Computed values

At the r2SCAN+rVV10 level, a Si dangling bond (backed by three O) near the interface of SiO2 on Si(001) (3.1 Å into the amorphous SiO2 from interface 1, total charge 0, reaction: Si• + HF → Si-F + H) (remark: one path at one site in one model; not checked against measurements) shows an initial-state energy, E_IS, with the lone neutral dangling bond and HF in the gas phase as the energy zero of -0.57 eV, an apparent activation energy relative to the separated neutral dangling bond and gas-phase HF of 0.30 eV and a reaction energy for infinitely separated reactants and products of -1.18 eV.

According to HSE06, C_2O≡Si• near the interface of SiO2 on 3C-SiC(001) (0.8 Å into the 3C-SiC from interface 1, total charge 0, reaction: Si• + HF → Si-F + H) (remark: one path at one site in one model; the released atom ends up bonded, not free; not checked against measurements) has an initial-state energy, E_IS, with the lone neutral dangling bond and HF in the gas phase as the energy zero of -0.15 eV and an apparent activation energy relative to the separated neutral dangling bond and gas-phase HF of 1.42 eV.

At the LC-ωPBE level, an In dangling-bond defect (two In–As back bonds, one In–O) in the interfacial region of Al2O3 on In-terminated InAs(001) (0.7 Å into the InAs from interface 2, the lower cation-terminated (001) face of InAs against Al2O3, total charge 0, reaction: among the atoms of In• + HF, a step that breaks In-As and F-H and forms In-O, In-H and Al-F) (remark: one path at one site in one model; not checked against measurements) shows an initial-state energy, E_IS, with the lone neutral dangling bond and HF in the gas phase as the energy zero of 0.86 eV.